{"formula": "S dopant at the fcc-Cu Σ27[1-10](115) STGB", "case": "one solute per 1.00 nm² of boundary area", "xc": "PBEsol", "remark": "the same calculation in r2SCAN missed its lab check", "minimum segregation energy over all sites, relative to a substitutional site in bulk Cu (negative if bound) [eV]": -0.33}